[DFT-PBEsol] monoclinic Al2Sr3As4 (C2/c), under biaxial strain of +1.5% in the (100) plane (remark: without LO-TO splitting): highest optical phonon frequency at Γ = 337 1/cm